Computed values

PBE run on NiB [Pnma, No. 62] finished: net magnetization = 0.00 μB per atom
r2SCAN+U run on Ni2TeO6 [P312] (remark: the magnetic order is undecided) finished: net magnetization = 0.22 μB per atom
r2SCAN run on RuPd2Be2 [I4/mmm, No. 139] finished: net magnetization = 0.12 μB per atom
PBE run on NaO [P-62m, No. 189] finished: net magnetization = 0.00 μB per atom